rhombohedral Sr<sub>2</sub>OTe in R-3m | PBE (remark: doubtful) | static dielectric constant: 35.7
tetragonal ordered Ga<sub>0.5</sub>Al<sub>0.5</sub>P<sub>0.25</sub>As<sub>0.75</sub> in P-4m2, -1% biaxial strain in the (001) plane | r2SCAN | static dielectric constant: 11.3
anti-CdCl2-type Cs<sub>2</sub>O in R-3m, -1.2% biaxial strain in the (0001) plane | PBEsol (remark: doubtful) | static dielectric constant: 11.5
wurtzite GaN in P63mc, on the lattice of AlN | PBEsol | static dielectric constant: 9.2; vs measured: unstrained GaN (wurtzite, P63mc): static permittivity 8.9 (298 K)
WN2 in P-6m2, +2% uniaxial strain along [1-100], other dimensions held | PBE | static dielectric constant: 14.1
Si2N2O in Cmc21, -3% biaxial strain in the (001) plane, other dimensions held | PBEsol | static dielectric constant: 6.3; vs measured: unstrained Si2N2O (Cmc21): static permittivity 4.8 (ceramic, at 10 GHz)
monoclinic SbNbO<sub>4</sub> in P2<sub>1</sub>/c, started as P21/c | r2SCAN | static dielectric constant: 29.5
PbFCl-type ZrOS, +1.5% biaxial strain in the (001) plane, other dimensions held | PBE (remark: doubtful) | static dielectric constant: 25.6